Computed values

According to DFT-r2SCAN, an O atom (bonded to 2 Ga and 2 Zn; 3.62 Å from the defect) at interstitial H (charge -1; as H on metal; nearest metals Zn at 1.7 Å, In at 2.1 Å, Zn at 2.9 Å, Ga at 3.0 Å and In at 3.2 Å) in non-crystalline InGaZnO$_4$ (remark: not checked against measurements; a learned potential made the glass; usually not the lowest form at this charge; includes a lasting rearrangement of the glass; without the cell's charged background, about 0.2 eV higher per unit of positive charge; with the core hole its sign may differ) has an initial-state O 1s binding-energy shift (relative to its element's mean in the defect-free film) of 0.05 eV and an initial-state O 1s binding-energy shift (relative to the same atom without the defect) of 0.12 eV.